First-principles data

## La2Pt4Al3Sn (space group #115)
r2SCAN-L results
DOS within ~0.4 eV of EF: 0.578 states/eV per atom

## Hf2ZrCoCu2Al3 (space group #38), (010) facet, 16.7 Å film
r2SCAN results
DOS within ~0.2 eV of EF: 0.623 states/eV per atom

## 2H-Ge, substitutional Ni, 1 in 48
vdW-DF-cx results
largest on-site spin moment: 0.000 μB

## HfNbPd (space group #129)
r2SCAN results
DOS within ~0.2 eV of EF: 0.728 states/eV per atom

## ZrTiSe2Te2, P substitutional on Te (site 4 of 4) in a sheet, 1 in 12
AM05 results
remark: doubtful: it includes the strain energy of another functional's geometry
substitution energy E_sub: 0.83 eV

## BaCuPd2O4 (space group #40)
vdW-DF3-opt2 results
DOS within ~0.4 eV of EF: 0.472 states/eV per atom

## BaAgP (space group #194)
r2SCAN results
ΔEf: -0.89 eV atom⁻¹

## Ta2Mo3 (space group #166)
PBEsol results
B0: 253 GPa

## Rh4PtGa5 (space group P4/mmm), (110) surface, 4.1 Å film
r2SCAN results
WF: 4.81 eV

## BeSnSb2, (110)-oriented film, about 11 Å thick (on the ordered crystal's own axes), with P for the outermost Sb
HSE06 results
theoretical band gap Eg: 0.48 eV

## V3GaC (space group #63)
SCAN results
DOS within ~0.4 eV of EF: 0.636 states/eV per atom

## Ta8VMo (space group #8)
MACE-MPA-0 (machine-learned potential) results
Hill shear modulus: 47.27 GPa
Hill-averaged Young's modulus: 131.8 GPa
highest Γ-point phonon frequency of the simulation cell: 175.5 cm^-1
enthalpy of mixing ΔH_mix from the C2/m end members V9Mo and Ta9Mo: 14.35 meV atom⁻¹
Poisson's ratio from the Hill-averaged bulk and shear moduli: 0.394
polycrystalline longitudinal sound velocity: 4.221 km s⁻¹

## BaNiGe2 (space group #166), (11-20) facet, 4.1 Å film
PBEsol results
WF: 3.19 eV

## Ba3Ag7In2 (space group R-3m)
PBEsol results
DOS within ~0.4 eV of EF: 0.517 states/eV per atom
Hill shear modulus: 16.41 GPa
Hill-averaged Young's modulus: 44.45 GPa
c11: 63.15 GPa
c12: 39.17 GPa
c13: 41.58 GPa

## L21 ZrRu2Sn, neutral vacancy on the Sn sublattice, 32-atom cell
rev-vdW-DF2 results
DOS within ~0.4 eV of EF: 0.643 states/eV per atom

## CoNiCu4 (space group #156), (11-20) facet, 6.2 Å film
HSE06 results
DOS within ~0.2 eV of EF: 0.201 states/eV per atom
spin polarization near the Fermi level: -9.09 %
largest on-site spin moment: 2.249 μB

## CsHg2GaSe4 (space group #23), (001) facet, 9.1 Å film
r2SCAN results
EA: 3.69 eV

## K2NaInSb2 (space group #64), neutral vacancy on the Sb sublattice (9-fold site), 24-atom cell
PBEsol results
remark: doubtful: the moment doesn't fit the electron count, so bands are partly filled on this k-mesh
net spin magnetization integrated over the cell: 0.644 μB
largest on-site spin moment: 0.059 μB

## Na2CrF4 (space group P21/c), (010) surface, 18.7 Å film
PBEsol results
EA: 1.51 eV

## ScPtAgIn, (110) film, about 12 Å thick, with Hg for the outermost Ag
r2SCAN results
WF: 4.23 eV

## AgGaTe2 (space group #115), neutral vacancy on the Ag sublattice, 32-atom cell
mBEEF results
theoretical highest occupied to lowest unoccupied eigenvalue gap: 0.000 eV

## YSc3Ni4 (space group #166), (10-10) facet, 6.4 Å film
HSE06 results
WF: 3.16 eV

## Rb2Au6SnSi (space group #160)
HSE06 results
theoretical band gap Eg: 0.15 eV

## In2NP (space group #8), neutral vacancy on the In sublattice (site 1 of 6), 36-atom cell, from the pure elements
PET-OMat-S (machine-learned potential) results
E_form: 3.20 eV